## Hf$_2$Te$_3$ [P6$_3$/mmc, hexagonal]
r2SCAN+rVV10 results
bulk modulus: 34 GPa